r²SCAN-D4/SMD//B3LYP-D4 with no outer waters predicts that the aqueous conversion of [TiO(C2H4O2)(H2O)4]²⁺ (distorted octahedral, singlet, ligand bound by 1 carboxyl O, protonated at carboxyl O) to [Ti(C2H4O2)(OH)2(H2O)3]²⁺ (octahedral, singlet, ligand bound by 1 carboxyl O, protonated at carboxyl O) (balanced by liquid water; ligand, in any protonation state: acetate) (remark: not checked against measurements) has a standard ΔG at 25 °C of -2.7 kJ/mol.